Calculated properties

crystal, symmetry, method, remark, result
La₅Al, "Cmmm, #65", r2SCAN, -, orbital-resolved DOS at E_F for La 5d (eV⁻¹ per La atom) 1.07; orbital-resolved DOS at E_F for La 4f (eV⁻¹ per La atom) 0.13; orbital-resolved DOS at E_F for Al 3p (eV⁻¹ per Al atom) 0.42
Rb₃CdH₅, "I4/mcm, #140", r2SCAN, -, energy separation between the two highest valence bands 0.64 eV
ScNi₁₂Sn₃, "P4/mmm, #123", r2SCAN, -, main component V_zz of the EFG tensor at Sc 0.84 ×10²¹ V/m²; asymmetry parameter of the electric field gradient at Sc 0.00; abs(C_Q) for Sc 4.48 MHz; Sc NQR frequency ν_NQR (highest line) 0.961 MHz
Ti2Ta3W2, C2/m, r2SCAN, -, density of states at the Fermi level 1.15 per eV per atom
LaAg(CO₃)₂, "C2/c, #15", r2SCAN, elastically unstable, elastic stiffness C46 6.6 GPa
YCo₂B₂, "C2/c, #15", r2SCAN, -, main component V_zz of the EFG tensor at Y 7.04 ×10²¹ V/m²; asymmetry parameter of the electric field gradient at Y 0.03; main component V_zz of the EFG tensor at Co -3.33 ×10²¹ V/m²; asymmetry parameter of the electric field gradient at Co 0.91; abs(C_Q) for Co 33.8 MHz; Co NQR frequency ν_NQR (highest line) 6.60 MHz
C₁₈H₁₇NO, "P-1, #2", r2SCAN+rVV10, -, elastic shear modulus 5.4 GPa; Young's modulus (Y) 14.2 GPa; Poisson's ratio (μ) 0.32; crystallographic density D_x 1.37 g/cc; incompressibility K 12.4 GPa; universal elastic anisotropy (A_U) 1.9
C₆H₆Br₂Cl₂CuN₄, "P2₁/c, #14", r2SCAN+rVV10, -, Bader volume averaged over Cu sites 10.6 Å³; Bader volume averaged over C sites 10.2 Å³; Bader volume averaged over N sites 11.8 Å³; Bader volume averaged over H sites 4.6 Å³; Bader volume averaged over Br sites 34.3 Å³; Bader volume averaged over Cl sites 29.1 Å³
ScCu₂Si, "Cmcm, #63", r2SCAN, -, abs(C_Q) for Cu 11.3 MHz; Cu NQR frequency ν_NQR (highest line) 6.53 MHz; main component V_zz of the EFG tensor at Si 2.64 ×10²¹ V/m²; asymmetry parameter of the electric field gradient at Si 0.41
RbCdBrCl2, P4/mmm, r2SCAN+rVV10 shifted to the HSE06 gap, -, direct absorption onset at α = 1 μm⁻¹ 3.47 eV; computed blueshift of the absorption onset from the bandgap 0.79 eV; direct absorption onset at α = 10 μm⁻¹ 5.34 eV; direct absorption coefficient at 589 nm 0.00 per μm; ideal solar conversion efficiency of a 0.5 micron thick PV cell without phonon-assisted absorption 1.0 %
ZrPd₃, "P6₃/mmc, #194", r2SCAN, -, bare intraband plasma frequency ħω_p 3.57 eV; unscreened plasma energy (minimum over polarisation directions) 3.17 eV; energy of the lowest-lying plasmon 10.20 eV; solar absorptance at zero transmittance 46 %; VLT (10 nm film) 11 %; hyperbolic bandwidth 0.00 eV
YWN3, Cmcm, r2SCAN, -, elastic stiffness C44 53.0 GPa; elastic stiffness C55 81.5 GPa; elastic stiffness C66 74.0 GPa